First-principles data

Hf2N2Se (P-3m1) / DFT-r2SCAN / frequency of the lowest Γ-point optical mode (negative values denote imaginary frequencies): 114.0 cm^-1 / orientation-averaged phonon thermal conductivity at 300 K: 16.05 W/m-K / phonon thermal conductivity κph in the plane normal to c at 300 K: 20.10 W/m-K / lattice thermal conductivity κL along c at 300 K: 7.952 W/m-K / lattice thermal conductivity (κxx + κyy + κzz)/3 at 300 K with one isotope per element: 17.68 W/m-K
BaPb2F6 (Immm) / DFT-PBEsol / theoretical Eg: 4.4 eV
Cs4InF5 (I4) / r2SCAN-L / reciprocal of the direction-averaged inverse hole effective mass: 2.642 m₀
BaYCuSe3 (Cmcm), -3% biaxial strain in the (001) plane / DFT-PBEsol (remark: without LO-TO splitting) / highest Γ-point phonon frequency: 214 cm^-1
SnZn3Se2Te2 (Amm2) / DFT-HSE06 / effective mass of electrons: 0.33 m₀
alpha-Zr / DFT-HSE06 / theoretical Eg: 0.0 eV [measured: band gap = 0 eV (hexagonal, a metal, no gap)]
Sc2Ga3N5 (Imm2) / DFT-HSE06 / theoretical lowest direct band-gap energy E_dir: 3.710 eV
LaYCu2O4 (P-3m1) / DFT-r2SCAN / heat of formation: -2.6 eV atom⁻¹
Ag4LiI5 (R-3m) / HISS+SOC / cell volume per atom: 29 Å3/atom
Sc2MnNbO7 (Cm) / DFT-HSE06 / theoretical Eg: 3.7 eV
Ti2SiGe (Cmmm) / rSCAN / density of states N(E) averaged over approximately EF ± 0.2 eV: 0.538 states/eV per atom / mean carrier speed at the Fermi energy: 3.577 10⁵ m/s
Li2TiTeO6 (R3) / DFT-PBEsol (remark: doubtful) / effective mass of electrons: 1.09 m₀
CoAuCu (P3m1), +1% biaxial strain in the (11-20) plane / MACE-MPA-0 (machine-learned potential) / cell volume per atom: 14 Å3/atom
CsHF2 (R-3m) / DFT-r2SCAN / lattice parameter along the a axis: 4.650 angstrom / c-axis length: 14.99 angstrom / calculated density: 3.050 g cm⁻³ / mean NN distance: 1.605 angstrom [measured: CsHF2 (I4/mcm): density = 3.86 g/cm³]
CdHg2ZnTe4 (P-4m2), +1% (110) biaxial strain / evGW0@r2SCAN / theoretical Eg: 0.7 eV
Ta3TeS (Cmcm) / SevenNet-l3i5 (machine-learned potential) (remark: doubtful: it includes the strain energy of another functional's geometry) / heat of formation: -0.5 eV atom⁻¹